{"compound": "the gas-phase insertion RuOF4 + SiF2 → RuO(SiF3)F3", "method": "transition-state theory with Eckart tunneling on ωB97M-V//ωB97X-D3(BJ) (ωB97X-V for some structures)", "remark": "this method missed its lab check on rates; overstated, as the saddle lies below the reactants; may be far slower at low pressure", "log₁₀ of the second-order rate constant (cm³ molecule⁻¹ s⁻¹) in the infinite-pressure limit at 100 °C": -14.5, "log₁₀ of the second-order rate constant (cm³ molecule⁻¹ s⁻¹) in the infinite-pressure limit at 200 °C": -14.4, "log₁₀ of the second-order rate constant (cm³ molecule⁻¹ s⁻¹) in the infinite-pressure limit at 300 °C": -14.3, "log₁₀ of the second-order rate constant (cm³ molecule⁻¹ s⁻¹) in the infinite-pressure limit at 400 °C": -14.3}
{"compound": "3C-silicon carbide", "system": "B_C-Hᵢ associate, 3C polytype, charge 0, C2v symmetry, local vibrational mode: the 3rd highest of 3, in a phonon gap", "method": "DFT (r2SCAN)", "fractional contribution of the defect's boron atom to the kinetic energy of the mode": 0.55, "greater of the fractional contributions to the mode kinetic energy from the 2 Si neighbours 1.94 Å away from the B of the defect": 0.08, "fraction of the mode's kinetic energy on a Si atom 1.94 Å from the defect's B atom (smaller fraction of 2 such atoms)": 0.08, "fractional contribution of the defect's hydrogen atom to the kinetic energy of the mode": 0.05, "angle of the mode eigenvector to a ⟨100⟩ axis at the defect's boron atom [°]": 0}
{"compound": "decomposition of surface-bound H₂O to surface-bound OH and H on Ru(101̄5) with 5.9 coadsorbed C₂H₅ per nm²", "system": "in-plane cell area 1.35 nm²", "method": "optB88-vdW//rev-vdW-DF2", "remark": "the same calculation in rev-vdW-DF2 missed its lab check on clean surfaces' barriers; the layer has a lower arrangement that the search missed; the search may have missed a lower arrangement of the layer", "E_a from the adsorbed reactant [eV]": 0.72}
{"compound": "CoCp2 adsorbed on bare MgO(100)", "system": "adsorbed without dissociation, 0.71/nm²", "method": "r²SCAN+rVV10", "surface preparation energy (distortion to the adsorption geometry) [eV]": 0.03, "distortion energy of the adsorbate, E_dist,ads [eV]": 0.00, "interaction energy between the distorted adsorbate and distorted surface [eV]": -0.60, "non-local dispersion part of the adsorption energy [eV]": -0.34}
{"compound": "single Ru adatom on bare rutile TiO2(110)", "method": "transition-state theory on HSE06//r²SCAN+rVV10 with r²SCAN+rVV10's prefactor", "remark": "the same calculation in r2SCAN+rVV10 missed its lab check on barriers; the adatom is metastable, as it's lower once it enters or rearranges the surface; assumes that the spin changes freely along the path; depends on the slab's thickness; only a scale, as the barrier is under 3 kT", "k_hop per path along the easiest direction (T = 400 °C) [s⁻¹]": 3.1e+11}
{"compound": "encounter complex of Al(CH₃)₂Cl and CH₃C(O)OH in the gas-phase protolysis yielding Al(CH₃C(O)O)(CH₃)Cl and CH₄", "system": "spin-zero state", "method": "ωB97M-V//ωB97X-D3(BJ)", "remark": "not checked against measurements", "relative enthalpy at 298 K (vs. separated reactants) [kJ/mol]": -121.6}
{"compound": "amorphous InGaZnO_x (In/Ga/Zn molar ratio 1/1/2)", "system": "O atom (bonded to 1 In and 3 Zn; 3.78 Å from the defect) at an O vacancy holding one H (charge -1; as H on metal; the missing O was bonded to 1 In and 3 Zn; nearest metals Zn at 1.7 Å, In at 1.8 Å, Zn at 2.2 Å, Zn at 2.5 Å and Zn at 3.5 Å)", "method": "DFT (r2SCAN)", "remark": "not checked against measurements; a learned potential made the glass; it may ionize in a larger cell; metals trap two of the electrons, and in HSE06 such forms are almost never as stable as charge +1; without the cell's charged background, about 0.2 eV higher per unit of positive charge; with the core hole its sign may differ", "initial-state contribution to the O 1s binding energy shift from the average over O atoms in the defect-free film [eV]": 0.10, "ΔE_B(O 1s, initial state) with respect to the same site in the defect-free cell [eV]": 0.08}
{"compound": "amorphous In-Zn oxide (In:Zn = 1:2)", "system": "H atom (neighbours Zn at 1.62 Å (which has 3 O), Zn at 1.63 Å (3 O); nearest O at 2.63 and 2.84 Å) at an O vacancy holding one H (charge -1; as H on metal; the missing O was bonded to 3 Zn; nearest metals Zn at 1.7 Å, Zn at 1.7 Å, Zn at 2.8 Å, Zn at 3.1 Å and In at 3.1 Å)", "method": "DFT (r2SCAN)", "remark": "such values missed their lab check, which had only other elements; a learned potential made the glass; it may ionize in a larger cell; metals trap two of the electrons, and in HSE06 such forms are almost never as stable as charge +1; includes a lasting rearrangement of the glass", "²H quadrupole coupling C_Q (eQV_zz/h) [MHz]": 0.058, "η_Q": 0.82}
{"compound": "pristine Pt(111)", "system": "Cl atom (in ClH2Si; bonded to Si, and to Pt of the surface) of the adsorbed product of the step SiH2Cl2 → SiH2Cl* + Cl*, at a coverage of 0.94/nm²", "method": "r²SCAN ΔSCF on r²SCAN+rVV10 geometries", "remark": "not checked against measurements; the program warned about the relaxation's electronic state; the product may have lower forms", "BE(Cl 2p3/2) + Φ(adsorbate-free surface) − BE(Cl 2p3/2, Cl bonded to Si in SiH₂Cl₂ gas) [eV]": -2.03, "Cl 2p3/2 BE shift, initial-state part (adsorbate-free surface WF added, reference: Cl bonded to Si in gas-phase SiH₂Cl₂) [eV]": 1.00, "Cl 2p3/2 BE shift due to final-state effects, referenced to Cl bound to Si in SiH₂Cl₂ vapor (WF of the adsorbate-free surface added to the BE) [eV]": -3.03}
{"compound": "BN", "space_group": "F-43m", "system": "Ir on B's site", "method": "DD-RSH-CAM", "remark": "spin-orbit coupling matters here, and is left out; less sure for a partly filled d or f shell", "trap level E_t − E_v (-/2-) [eV]": 6.08, "trap depth E_c − E_t (-/2-) [eV]": 0.46}
{"compound": "beta-gallium(III) oxide", "system": "F_O-Zn_Ga associate, charge 0, on the O site with 3 Ga at 1.84 to 1.94 Å and the Ga site with 4 O at 1.84 to 1.87 Å, atom: Zn with 3 O at 1.87 to 1.90 Å and 1 F at 2.09 Å, part of the defect", "method": "DFT (r2SCAN)", "Zn Bader charge q (ground state) [e]": 1.32}
{"compound": "Hf(NMe2)4 adsorbed on bare WC(0001), ending in W", "system": "adsorbed without dissociation, 1.14/nm²", "method": "r²SCAN+rVV10", "remark": "this method missed its lab check; at best metastable, as a reacted form is lower in r2SCAN+rVV10", "E_ads (negative for stable adsorption) [eV]": -3.99}
{"compound": "amorphous indium zinc oxide with an atomic In:Zn ratio of 1:3", "system": "H atom (neighbours In at 1.81 Å (which has 4 O), Zn at 1.94 Å (3 O), Zn at 2.20 Å (4 O); nearest O at 2.57 and 2.64 Å) at an O vacancy holding two H (charge +2; as one H on metal and a hydroxyl; the missing O was bonded to 1 In and 3 Zn; nearest metals In at 1.9 Å, Zn at 2.2 Å, Zn at 2.2 Å, Zn at 2.3 Å and In at 3.3 Å)", "method": "DFT (r2SCAN)", "remark": "such values missed their lab check, which had only other elements; a learned potential made the glass", "²H quadrupole coupling C_Q (eQV_zz/h) [MHz]": 0.045, "η_Q": 0.52}
{"compound": "bare (100) face of TiN", "system": "B atom (bonded to 3 C, and to N of the surface) of intact adsorbed BMe3, at a coverage of 0.86/nm²", "method": "r²SCAN on r²SCAN+rVV10 geometries", "remark": "the hole is probably overscreened in this small cell", "q_Bader(B) with the core hole (hole charge included) [e]": 0.28, "Bader electron gain ΔN of the adsorbate in response to core ionization (overestimates the transferred charge)": 0.80}
{"compound": "a bilayer of GaSe-type In2SSe (S-In-In-Se from the bottom) on GaSe-type In2SSe (Se-In-In-S from the bottom) sliding from AbbA BaaB to AbbA CbbC stacking", "system": "sites lettered from the bottom, anions in capitals", "method": "DFT (LDA)", "remark": "not checked against measurements; the LDA lacks long-range dispersion", "interlayer binding energy (in AbbA CbbC stacking) [meV/Å²]": 10.06}
{"compound": "elementary step CH₃CHI* + * → CH₂CHI* + H* on Cu(111)", "method": "RPBE//rev-vdW-DF2", "remark": "not checked against measurements", "reaction energy for separately adsorbed reactants and products [eV]": 0.54}
{"compound": "polar orthorhombic (Pca21) Hf0.5Zr0.5O2 with Sr on 3.12% of the cation sites and compensating vacancies on 1.56% of the O sites", "system": "(111) film at +3% biaxial strain, one quasi-random Zr16Hf15SrO63 cell, lowest unconstrained path found for polarization reversal in 32 formula units", "method": "DFT (PBEsol)", "remark": "not checked against measurements; the saddle is unconfirmed", "polarization reversal barrier [meV per formula unit]": 8.2}
{"compound": "dissociation of MoBr₄* into MoBr₃* and Br* on the Si-terminated (112) surface of tetragonal MoSi₂ precovered with 6.5 Br atoms/nm²", "system": "in-plane cell area 1.24 nm²", "method": "r²SCAN+rVV10//rev-vdW-DF2", "remark": "the same calculation in rev-vdW-DF2 missed its lab check on clean surfaces' barriers; the surface itself rearranges; the layer has a lower arrangement that the search missed; the saddle has no imaginary mode on a rigid slab; the layer rearranges into a higher form than its reference, and a lower one may exist; getting through the layer probably has a higher barrier", "E_a from the adsorbed reactant [eV]": 2.02}
{"compound": "an extra Cl atom in amorphous Ir45Ta55", "system": "mean over cells, without zero-point energy", "method": "RPBE on rescaled r²SCAN geometries", "remark": "not checked against measurements; an unconverged hop may be higher; for H in metallic glasses such barriers are mostly above the measured ones; a learned potential made the glass", "permeability activation energy E_Φ per atom referenced to Cl₂(g) [eV]": 3.67}
{"compound": "zinc-blende gallium(III) phosphide", "space_group": "F4̄3m, #216", "system": "Te_P-v_Ga associate, charge +1, spin 3/2, about C3v symmetry, nucleus: Te with 3 Ga at 2.68 Å, part of the defect, 3.52 Å from the atom with the most spin", "method": "r²SCAN on HSE06 geometries", "remark": "the ground state is unsure; the isotropic part lacks core polarization; in a test radical the isotropic part was over 25% off the all-electron value", "¹²⁵Te isotropic hyperfine coupling constant A_iso [MHz]": -634, "anisotropic ¹²⁵Te hyperfine constant b (A∥ = a + 2b) [MHz]": -50.1}
{"compound": "monoclinic ZrO2", "space_group": "P21/c", "system": "Cl on O's site next to interstitial H, charge -1, spin 1/2, on the O site with 3 Zr at a mean 2.09 Å, about C1 symmetry, nucleus: H with 2 Zr at 1.94 to 2.11 Å and 1 O at 2.20 Å, part of the defect, 3.52 Å from the atom with the most spin", "method": "hybrid DFT (HSE06)", "¹H HFC A_xx (principal value of smallest magnitude) [MHz]": -1.24, "¹H hyperfine parameter A_2 (principal values ordered by magnitude) [MHz]": -1.67, "¹H A-tensor principal component of greatest magnitude [MHz]": 2.60}
{"compound": "gas-phase dissociation Co(vtms)(CO)2(NO) → Co(CO)2(NO) + SiMe3(vinyl)", "system": "vtms: vinyltrimethylsilane", "method": "PBE0-D3(BJ)//ωB97X-D3(BJ)", "remark": "not checked against measurements", "0 K bond dissociation energy [eV]": 1.15}
{"compound": "fluorine substituting for oxygen in amorphous indium gallium zinc oxide (In:Ga:Zn = 2:1:2)", "system": "O site, originally CN = 4 with r(Zn–O) = 2.00, 2.10 Å and r(In–O) = 2.15, 2.18 Å", "method": "HSE06 (relaxed in HSE06)", "remark": "a learned potential made the glass; not checked against measurements; one site in one model; includes a lasting rearrangement of the glass", "trap depth E_c − E_t (+/-) [eV]": -1.42}
{"compound": "interstitial H in amorphous In-Ga-Sn-Zn oxide (In:Ga:Sn:Zn = 2:1:1:2)", "system": "145-atom model no. 2", "method": "hybrid DFT (HSE06)", "remark": "a learned potential made the glass; the activation energy is too high, to judge by measurements on In-Ga-Zn oxides", "long-range diffusion barrier relative to the most stable site, q = +1 [eV]": 1.33}